Calculated properties

PtPb₂ (110) (Fm3̄m) / PET-MAD, on a structure that it relaxed and DFT didn't / H adsorption energy from a machine-learned potential (structure relaxed with the same potential): -0.35 eV
PaNiSb₂ (001) (P4/nmm) / PET-MAD, on a structure that it relaxed and DFT didn't / H adsorption energy from a machine-learned potential (structure relaxed with the same potential): -0.26 eV / ΔE_ads of CO (ML potential for both geometry optimisation and energy): -1.80 eV / hydrogen adsorption energy minus CO adsorption energy, relaxed and evaluated with a machine-learning interatomic potential: 1.54 eV
ErNiSb2 (P4/nmm), (001) surface / learned potential, on a structure that it relaxed and DFT didn't / H adsorption energy from a machine-learned potential (structure relaxed with the same potential): 0.26 eV / ΔE_ads of CH₃ (ML potential for both geometry optimisation and energy): 0.61 eV / hydrogen adsorption energy minus CH₃ adsorption energy, relaxed and evaluated with a machine-learning interatomic potential: -0.35 eV
B20 RuGe (P213), (110) surface / learned potential, on a structure that it relaxed and DFT didn't / H adsorption energy from a machine-learned potential (structure relaxed with the same potential): -0.55 eV / ΔE_ads of CH₃ (ML potential for both geometry optimisation and energy): 0.13 eV / hydrogen adsorption energy minus CH₃ adsorption energy, relaxed and evaluated with a machine-learning interatomic potential: -0.68 eV
PdHg2 (P-3m1), (0001) surface / PET-MAD, on a structure that it relaxed and DFT didn't / H adsorption energy from a machine-learned potential (structure relaxed with the same potential): 0.10 eV